First-principles data

Q: What does DFT-LDA give for 4L GaSe (AbbA/BccB/CbbC/BaaB) (sites labeled bottom to top, uppercase for anions and lowercase for cations) (remark: not checked against measurements)?
A: The energy of the valence band top measured from the vacuum level above is -5.369 eV and the CBM energy referenced to the top-surface vacuum level is -4.164 eV.

Q: What does B3LYP-D4/C-PCM give for the aqueous cleavage of the Ge-O bond of Ge(GeH3)2(OH)-OGeH3 (a cluster model of germanium's native oxide) by HF with H3O⁺ (3 additional explicit water molecules, 1 M preassociated etchant, direct pathway without adduct formation) (remark: this method missed its lab check; a lower path may exist)?
A: The increase in Gibbs energy at 25 °C across the pair of points setting the barrier in ωB97M-V is 13.5 kJ/mol.

Task: estimate the GGA-PBEsol result for the band of the symmetric Ru-Al stretch of Al bonded to C, O and three Ru (mixed with the skeletal bend at Al bonded to C, O and three Ru; motion of the slab's own bonds; one mode per cell) at the reacting site after the step AlMe2(OiPr) → AlMe(OiPr)* + Me* on bare Ru(0001) (1.0 nm² cell) (remark: the product may have lower forms).
Answer: average interatomic distance in the bonds that stretch 2.572 Å

Task: estimate the r2SCAN+rVV10 result for an N dangling bond (backed by three Ga) near the interface of Al₂O₃ on GaN(0001) (1.1 Å into the GaN from interface 2, the N face, (000-1), of GaN against Al2O3, total charge 0, reaction: N• + H2 → N-H + H) (remark: one path at one site in one model; not checked against measurements).
Answer: energy of the separated products relative to the separated reactants -0.17 eV

Task: estimate the rev-vdW-DF2//r2SCAN+rVV10 result for the reaction Co(OH)* + Cl* + H2O(g) → Co(OH)2* + HCl(g) at a top Co atom (originally bonded to 5 Cl) on CoCl2(10-14) (1.49 nm² cell) (remark: not checked against measurements; a structure isn't fully relaxed).
Answer: energy change on ligand uptake 0.50 eV

Task: estimate the harmonic transition-state theory on r2SCAN+rVV10//rev-vdW-DF2 result for dissociation of Al(acac)(CH₃)₂* into Al(CH₃)₂* and acac* (acac = acetylacetonate) at Mo(321) (acac: acetylacetonate) (remark: the same calculation in rev-vdW-DF2 missed its lab check on barriers).
Answer: log10 of the rate constant of the forward reaction in s⁻¹ at 200 °C 12.2, log10 of the rate constant of the forward reaction in s⁻¹ at 300 °C 12.3, log10 of the rate constant of the forward reaction in s⁻¹ at 400 °C 12.4 and log10 of the reverse rate constant in s⁻¹ at 300 °C, per site at unit coverages 11.0

Q: What does r²SCAN give for Y replacing Zr next to Si replacing Zr in baddeleyite (zirconium oxide) (charge -1, atom: O with 1 Si at 1.64 Å, 1 Zr at 2.25 Å and 1 Y at 2.35 Å, 1.6 Å from the defect)?
A: The net Bader charge on O in the ground state is -1.51 e and the change in O Bader charge relative to the perfect crystal is -0.21 e.

Q: What does GGA-PBEsol give for rocksalt-structured ZnS with substitutional Mg at a cation fraction of 25% (zero pressure, one Zn₃₆Mg₁₂S₄₈ SQS) (remark: the same calculation in r2SCAN+rVV10 missed its lab check)?
A: The total energy relative to the wurtzite structure is 364.8 meV per formula unit.

Q: What does RPBE//rev-vdW-DF2 give for the breakup of surface-bound CH₃OH into adsorbed CH₃ and OH fragments on the (211) face of rhodium already carrying 2.8 CH₂CHCH₂ per square nanometer (cell cross-section 1.07 nm^2)?
A: The reverse Ea relative to isolated adsorbed products is 1.88 eV, the apparent activation energy relative to the gas-phase reactant is 2.16 eV and the coverage-induced shift of the transition-state energy from its clean-surface value, both relative to the gas phase is 0.77 eV.

Q: What does RPBE//r2SCAN+rVV10 give for the reaction Sb(CH3)3(g) → Sb(CH3)2* + CH3* (dissociative adsorption; Sb(CH3)2 goes to the P atom and CH3 to the Ga atom) at two bonded surface atoms (bare Ga and bare P) on clean GaP(110) (1.25 nm² cell) (remark: not checked against measurements)?
A: The energy of adsorption of the unreacted species (exothermic taken as negative) is -0.22 eV and the product energy relative to the isolated reactants is -0.22 eV.

Q: What does r²SCAN give for an O atom (bonded to 4 In; 3.57 Å from the defect) at interstitial H (charge -1; as a hydroxyl; nearest metals In at 2.5 Å, In at 2.5 Å, In at 2.6 Å, In at 2.8 Å and In at 3.2 Å) in a-InGaO (In:Ga = 3:1) (remark: such values missed their lab check; a learned potential made the glass; metals trap two of the electrons, and in HSE06 such forms are almost never as stable as charge +1; includes a lasting rearrangement of the glass)?
A: The ¹⁷O QCC (C_Q) is -1.08 MHz and the electric-field-gradient (EFG) asymmetry η is 0.32.

Task: estimate the r²SCAN result for Hf substituted at the Pd position in non-crystalline Pd₈₀Si₂₀ (site average) (remark: not checked against measurements; a learned potential made the glass).
Answer: substitutional formation energy referenced to bulk Hf and bulk Pd -1.46 eV

Q: What does DD-r2SCAN give for an O interstitial next to Sn replacing In in InGaZnO₄ (IGZO) (P2/m, #10) (cation-ordered model, 6-fold O-coordinated In site, mean neighbour distance 2.19 Å, spin moment 1 μB at charge 0 and 0 μB at charge -1) (remark: one charge is never the lowest (negative U); it has rearranged away from the named sites; the pair isn't bound at some charges; the carrier changes its orbital on the way; one vibration describes it poorly; such barriers missed their lab check, and real ones can be far lower)?
A: The electron capture barrier Eb (classical, CCD, initial charge state q = 0) is 0.25 eV, the Marcus-theory energy barrier to electron capture, initial charge 0 is 0.01 eV and the hole capture barrier from Marcus theory (initial charge state -1) is 0.21 eV.

Q: What does PBEsol on HSE06 geometries give for a Ge vacancy (charge 0; 7.8 Å into the Si0.5Ge0.5 from the interface; nearest its centre are Si at 2.0 Å, Si at 2.0 Å and Ge at 2.1 Å) in a stack of pseudomorphic Si₀.₅Ge₀.₅/Si(001) (remark: atoms' shifts narrowly missed their lab check; one small model of the interface)?
A: The change in initial-state Ge 2p binding energy caused by the defect at one atom 3.9 Å from its centre is -0.07 eV, the change in initial-state Si 2p binding energy caused by the defect at one atom 4.0 Å from its centre is -0.10 eV, the initial-state contribution to the defect-induced Ge 2p binding-energy shift ΔEB, averaged over 3 atoms at a distance of 4.0 Å from the defect center is -0.09 eV and the change in initial-state Ge 2p binding energy caused by the defect at one atom 4.4 Å from its centre is -0.03 eV.

Q: What does LAK on r2SCAN geometries give for an O atom (bonded to 3 Ga; 2.66 Å from the defect) at an O vacancy holding one H (charge +1; as H on metal; the missing O was bonded to 3 Ga; nearest metals Ga at 1.9 Å, Ga at 1.9 Å, Ga at 2.6 Å, In at 3.2 Å and Ga at 3.3 Å) in a-InGaO (In:Ga = 1:2) (remark: such values missed their lab check; a learned potential made the glass)?
A: The ¹⁷O QCC (C_Q) is 4.08 MHz.

Q: What does rev-vdW-DF2 give for a single Re atom adsorbed on monolayer 1T-SnS₂ (remark: the same calculation in r2SCAN+rVV10 missed its lab check on barriers; the adatom is metastable, as it's lower once it enters or rearranges the surface; it may sink or react before it hops)?
A: The adatom migration barrier for hopping in the most favourable direction is 2.160 eV.

Q: What does HSE give for Zn replacing Si in zinc-blende Si₀.₅Ge₀.₅ (F4̄3m, #216) (an ordered alloy, charge 0, spin 1, about C3v symmetry, nucleus: Ge with 1 Zn at 2.37 Å and 3 Si at 2.39 Å, 3.99 Å from the atom with the most spin) (remark: probably depends on the cell's size; rough, as it's sensitive to the k-mesh; the isotropic part lacks core polarization)?
A: The ⁷³Ge hyperfine principal value A1 (ordered by increasing magnitude) is 3.61 MHz, the intermediate-magnitude principal value of the ⁷³Ge hyperfine tensor is 3.61 MHz and the principal ⁷³Ge HFCC of greatest magnitude is 4.62 MHz.

Task: estimate the G0W0@ωB97X-D3(BJ)//ωB97X-D3(BJ) result for gaseous ScCl2(NEt2) (name: dichloro(diethylamido)scandium) (remark: not checked against measurements).
Answer: ionization energy of occupied level 19, counted from the highest, degenerate levels grouped 23.6 eV, ionization energy of occupied level 20, counted from the highest, degenerate levels grouped 25.4 eV, ionization energy of occupied level 21, counted from the highest, degenerate levels grouped 27.8 eV and ionization energy of occupied level 22, counted from the highest, degenerate levels grouped 39.4 eV

Q: What does rev-vdW-DF2 give for the Ir_Si defect in the topmost plane of the Si-terminated (011) surface of IrSi (crystal axes b, a, c in order of increasing length) (remark: this method missed its lab check on pure metals; reference state: a whole plane shifted sideways, so it may depend on the slab's size)?
A: The segregation energy ΔE_seg referenced to a like site 4.5 Å beneath the surface (negative values favour this site) is -0.45 eV.

Q: What does ωB97M-V/SMD//B3LYP-D4 with no outer waters give for the aqueous-phase ligand exchange [Pt(C₂O₄)(H₂O)₂] + C₂O₄²⁻ → [Pt(C₂O₄)₂]²⁻ + 2 H₂O (ligand, in any protonation state: oxalate) (remark: this method missed its lab check; the method's mean absolute error on like measurements is 9.3 log units)?
A: The log10 of the stability constant at 25 °C is 18.2 and the standard-state reaction Gibbs free energy (25 °C) is -104.0 kJ/mol.

Q: What does HSE06 band edges on the r2SCAN+rVV10 line-up give for a shorted capacitor of wurtzite Al0.67Sc0.33N (0001) between Pt(111) electrodes (8 cation planes thick, ordered alloy with zigzag chains of the rarer cation, fcc Pt strained to fit the film, abrupt single-domain model, with Hf in place of all the outermost cations at its top interface, polarized away from the top interface) (remark: this method missed its lab check)?
A: The n-type SBH (polarization away from the interface) is 2.87 eV, the Schottky barrier for electrons ΦBn (P toward the contact) is 2.27 eV, the hole SBH at the interface on the tail side of the polarization vector is 1.04 eV and the Φp (P pointing toward the interface) is 1.64 eV.

Task: estimate the r2SCAN with HSE06 band edges result for an interstitial Ar atom in Aurivillius-phase SBT (Cmc2₁, #36) (dopant-favourable growth limit, μ_Ar − μ_Ar(elemental) = 0 eV) (remark: a lower state may be missing; the guest may have taken a host atom's site; not checked against measurements).
Answer: E_f(q = +2, EF = E_VBM) 0.62 eV

Q: What does r²SCAN give for Ca migration by the vacancy mechanism in Mo3Si (Pm-3n) (on Mo's site, paired with a vacancy of Mo) (remark: not checked against measurements)?
A: The impurity–vacancy binding energy (positive if attractive) is 1.62 eV.

Q: What does r2SCAN+rVV10 give for an O atom (bonded to H and C, and to Ga of the surface) of intact adsorbed MeOH on bare (110) face of In₀.₅Ga₀.₅As (adsorption density 0.69 nm⁻²) (remark: the alloy is an ordered stand-in)?
A: The r(O-H) is 0.98 Å, the r(O-C) is 1.44 Å, the d(O–Ga_surf) is 2.10 Å and the Δz above the uppermost heavy atom of the adsorbate-free surface is 1.0 Å.